Computed values

* InGaZnO4 (amorphous, low density, 4.75 g/cm³), O atom (neighbours Ga at 1.77 Å (which has 4 O), Zn at 2.03 Å (4 O), In at 2.14 Å (5 O)), defect-free quenched configuration #3, spectral broadening 1 eV, measured ZnO peak used as the energy calibration standard: LAK with a full core hole on r²SCAN geometries (remark: not checked against measurements; a learned potential made the glass) X-ray absorption cross-section σ at O K-edge peak 1 of 2 1.07 Mb, σ_peak (O K-edge, 2nd of 2 peaks) 0.44 Mb